DFT results

Compound	Space group	Case	Theory	Calculated band gap Eg [eV]
tetragonal RbAlSe2 (rubidium aluminum selenide)	I4/mcm, tetragonal	-	DD-r2SCANH	4.76
K2NaRbAg2Bi2	Pm	-	revPBE0	1.70
CaSn2Se3	Immm	-	HSE06 hybrid DFT	0.81
rhombohedral Ta2V2C3 (tantalum vanadium carbide)	R3m, rhombohedral	-	DFT-LDA	0.00
SrPdSb	P-6m2	+2% uniaxial strain along [1-100]	HSE06 hybrid DFT	0.00
tetragonal Mg2ZnN2 (magnesium zinc nitride)	I4/mmm, tetragonal	(100) in-plane biaxial strain of -1.2%	r2SCAN meta-GGA	0.57
Be2SnGeAs4	I-4	+1% biaxial strain in the (001) plane	HSE06 hybrid DFT	1.33
orthorhombic Fe2BC	Amm2, orthorhombic	-	HSE06 hybrid DFT	0.00